DFT results

Compound, System, Functional, Remark, Result
amorphous In-Ga oxide (In:Ga = 2:1), "In atom (bonded to 5 O; to 6 O without the defect; 2.40 Å from the defect) at an O vacancy (charge 0; the missing O was bonded to 2 In and 1 Ga; nearest metals Ga at 1.7 Å, In at 1.9 Å, In at 2.4 Å, In at 3.0 Å and Ga at 3.1 Å)", r2SCAN, "such values missed their lab check, which had only other elements; a learned potential made the glass", quadrupole coupling C_Q of ¹¹⁵In -184 MHz; field-gradient asymmetry η 0.77
amorphous indium-gallium oxide (3:1 In:Ga), "In atom (bonded to 5 O and 1 H; to 6 O without the defect; 2.03 Å from the defect) at an O vacancy holding one H (charge -1; as H on metal; the missing O was bonded to 3 In and 1 Ga; nearest metals In at 1.9 Å, In at 2.0 Å, Ga at 2.1 Å, In at 2.7 Å and Ga at 3.7 Å)", HSE06 on r²SCAN geometries, "such values missed their lab check, which had only other elements; a learned potential made the glass; it may ionize in a larger cell; metals trap two of the electrons, and in HSE06 such forms are almost never as stable as charge +1", quadrupole coupling C_Q of ¹¹⁵In -278 MHz
amorphous indium-zinc oxide (1:2 In:Zn), "In atom (bonded to 6 O; 2.54 Å from the defect) at an O vacancy holding two H (charge +2; as one H on metal and a hydroxyl; the missing O was bonded to 2 In and 2 Zn; nearest metals Zn at 1.9 Å, In at 2.4 Å, Zn at 2.7 Å, In at 2.7 Å and Zn at 3.1 Å)", r2SCAN, "such values missed their lab check, which had only other elements; a learned potential made the glass", quadrupole coupling C_Q of ¹¹⁵In -142 MHz; field-gradient asymmetry η 0.58
a-InGaZnO (In:Ga:Zn = 3:1:1), "In atom (bonded to 6 O; 2.59 Å from the defect) at interstitial H (charge +1; as a hydroxyl; nearest metals In at 2.4 Å, Zn at 2.5 Å, Zn at 2.6 Å, In at 2.6 Å and In at 2.6 Å)", HSE06 on r²SCAN geometries, "such values missed their lab check, which had only other elements; a learned potential made the glass", quadrupole coupling C_Q of ¹¹⁵In 144 MHz
a-InGaZnO (In:Ga:Zn = 3:2:1), "In atom (bonded to 5 O; 2.53 Å from the defect) at interstitial H (charge +1; as a hydroxyl; nearest metals Ga at 2.4 Å, In at 2.5 Å, In at 2.8 Å, In at 2.9 Å and In at 3.0 Å)", LAK on r²SCAN geometries, "such values missed their lab check, which had only other elements; a learned potential made the glass", quadrupole coupling C_Q of ¹¹⁵In -164 MHz
a-InGaZnO (In:Ga:Zn = 1:2:1), "In atom (with a share of the trapped electrons; neighbours O at 2.19 and 2.26 Å; nearest metal Zn at 2.93 Å; 2.32 Å from the defect) at an O vacancy holding one H (charge -1; as H on metal; the missing O was bonded to 1 In and 2 Zn; nearest metals Zn at 1.7 Å, Zn at 1.9 Å, In at 2.3 Å, Ga at 3.3 Å and Ga at 3.7 Å)", LAK on r²SCAN geometries, "such values missed their lab check, which had only other elements; a learned potential made the glass; metals trap two of the electrons, and in HSE06 such forms are almost never as stable as charge +1", quadrupole coupling C_Q of ¹¹⁵In 339 MHz; field-gradient asymmetry η 0.56
amorphous indium-gallium oxide (1:2 In:Ga), "In atom (bonded to 5 O; to 6 O without the defect; 3.23 Å from the defect) at an O vacancy holding two H (charge 0; as two H on metals; the missing O was bonded to 2 Ga; nearest metals Ga at 1.7 Å, Ga at 1.9 Å, Ga at 2.6 Å, In at 3.4 Å and In at 3.5 Å)", r2SCAN, "such values missed their lab check, which had only other elements; a learned potential made the glass; includes a lasting rearrangement of the glass", quadrupole coupling C_Q of ¹¹⁵In 279 MHz; field-gradient asymmetry η 0.30
amorphous In-Ga-Zn oxide (In:Ga:Zn = 3:1:2), "In atom (bonded to 6 O; 3.76 Å from the defect) at an O vacancy holding two H (charge 0; as two H on metals; the missing O was bonded to 2 In, 1 Ga and 1 Zn; nearest metals In at 2.0 Å, In at 2.2 Å, Ga at 2.3 Å, Zn at 2.8 Å and Ga at 3.3 Å)", LAK on r²SCAN geometries, "such values missed their lab check, which had only other elements; a learned potential made the glass; includes a lasting rearrangement of the glass", quadrupole coupling C_Q of ¹¹⁵In -298 MHz
a-InGaZnO (In:Ga:Zn = 5:1:3), "In atom (bonded to 6 O at 2.18 to 2.36 Å), quenched sample no. 6, free of defects", r2SCAN, "such values missed their lab check, which had only other elements; a learned potential made the glass", quadrupole coupling C_Q of ¹¹⁵In -171 MHz; field-gradient asymmetry η 0.86
amorphous InGaZnO4 (cooled at 270 K/ps), "In atom (with a share of the trapped electrons; neighbours O at 2.14, 2.24, 2.25 and 2.29 Å; nearest metal Ga at 2.77 Å; 2.11 Å from the defect) at an O vacancy holding one H (charge -1; as H on metal; the missing O was bonded to 1 In, 1 Ga and 2 Zn; nearest metals Ga at 1.7 Å, Zn at 1.9 Å, In at 2.1 Å, Zn at 2.2 Å and Zn at 3.4 Å)", LAK on r²SCAN geometries, "such values missed their lab check, which had only other elements; a learned potential made the glass; metals trap two of the electrons, and in HSE06 such forms are almost never as stable as charge +1", quadrupole coupling C_Q of ¹¹⁵In 227 MHz; field-gradient asymmetry η 0.66
a-InGaZnO (In:Ga:Zn = 2:1:3), "In atom (bonded to 6 O; 3.26 Å from the defect) at an O vacancy holding two H (charge 0; as two H on metals; the missing O was bonded to 4 In; nearest metals In at 2.2 Å, In at 2.3 Å, In at 2.4 Å, In at 2.8 Å and Zn at 3.0 Å)", r2SCAN, "such values missed their lab check, which had only other elements; a learned potential made the glass", quadrupole coupling C_Q of ¹¹⁵In 281 MHz; field-gradient asymmetry η 0.18
amorphous indium-zinc oxide (2:1 In:Zn), "In atom (bonded to 6 O at 2.13 to 2.25 Å), quenched sample no. 8, free of defects", HSE06 on r²SCAN geometries, "such values missed their lab check, which had only other elements; a learned potential made the glass; the sign means little, as η is near 1", quadrupole coupling C_Q of ¹¹⁵In 164 MHz
a-InGaZnO (In:Ga:Zn = 4:1:1), "In atom (bonded to 6 O; 3.72 Å from the defect) at interstitial H (charge -1; as H on metal; nearest metals Ga at 1.6 Å, In at 2.8 Å, In at 3.1 Å, In at 3.3 Å and Ga at 3.3 Å)", LAK on r²SCAN geometries, "such values missed their lab check, which had only other elements; a learned potential made the glass; usually not the lowest form at this charge", quadrupole coupling C_Q of ¹¹⁵In -215 MHz
amorphous In-Ga oxide (In:Ga = 1:5), "In atom (neighbours O at 2.11, 2.14, 2.16, 2.24, 2.34 and 2.36 Å; nearest metal Ga at 3.14 Å; 3.28 Å from the defect) at interstitial H (charge +1; as a hydroxyl; nearest metals Ga at 2.3 Å, Ga at 2.5 Å, In at 2.8 Å, Ga at 2.8 Å and In at 3.3 Å)", HSE06 on r²SCAN geometries, "such values missed their lab check, which had only other elements; a learned potential made the glass; includes a lasting rearrangement of the glass", quadrupole coupling C_Q of ¹¹⁵In 259 MHz; field-gradient asymmetry η 0.79
a-InGaZnO (In:Ga:Zn = 1:3:2), "In atom (with a share of the trapped electrons; neighbours O at 2.06, 2.24 and 2.30 Å; nearest metal In at 2.91 Å; 1.34 Å from the defect) at an O vacancy (charge 0; the missing O was bonded to 2 In and 1 Ga; nearest metals In at 1.3 Å, In at 1.8 Å, Ga at 2.9 Å, Zn at 3.3 Å and Zn at 3.5 Å)", r2SCAN, "such values missed their lab check, which had only other elements; a learned potential made the glass", quadrupole coupling C_Q of ¹¹⁵In -412 MHz; field-gradient asymmetry η 0.29
a-InGaZnO (In:Ga:Zn = 2:3:1), "In atom (bonded to 6 O; 2.60 Å from the defect) at an O vacancy (charge +2; the missing O was bonded to 4 In; nearest metals In at 2.2 Å, In at 2.4 Å, In at 2.6 Å, Ga at 2.7 Å and In at 2.8 Å)", LAK on r²SCAN geometries, "such values missed their lab check, which had only other elements; a learned potential made the glass", quadrupole coupling C_Q of ¹¹⁵In 135 MHz